Computed values

According to PBEsol on HSE06 geometries, Y-site Ni (Ni_Y) in bixbyite Y2O3 (charge 0, spin 1/2, on the Y site with 6 O at a mean 2.28 Å, about Ci symmetry, nucleus: Y with 6 O at 2.20 to 2.35 Å, 4.0 Å from the atom with the most spin, mean of 2 alike) (remark: hardly checked against measurements for such a metal; the isotropic part lacks core polarization) has an isotropic ⁸⁹Y hyperfine coupling a of -1.78 MHz and an axial ⁸⁹Y hyperfine coupling b (A∥ = a + 2b) of -0.51 MHz.

At the r2SCAN on HSE06 geometries level, an Y–Y defect pair (Y_Hf–Y_Hf) in o-HfO2 [Pca21] (charge -1, spin 1/2, about C1 symmetry, nucleus: Y with 8 O at 2.15 to 3.02 Å, part of the defect, 2.38 Å from the atom with the most spin) (remark: this charge is never the stable one; the electron may be partly the host's own; the isotropic part lacks core polarization) shows an isotropic ⁸⁹Y hyperfine coupling a of 1.19 MHz and an axial ⁸⁹Y hyperfine coupling b (A∥ = a + 2b) of -0.56 MHz.

According to DD-PBE0 on HSE06 geometries, an Y–H defect pair (Y_La–H_i) in hexagonal La2O3 (charge 0, spin 1/2, about Cs symmetry, nucleus: Y with 7 O at 2.24 to 2.74 Å, part of the defect, 4.8 Å from the atom with the most spin) (remark: this charge is never the stable one; the isotropic part lacks core polarization) has an isotropic ⁸⁹Y hyperfine coupling a of -3.41 MHz and an axial ⁸⁹Y hyperfine coupling b (A∥ = a + 2b) of -0.42 MHz.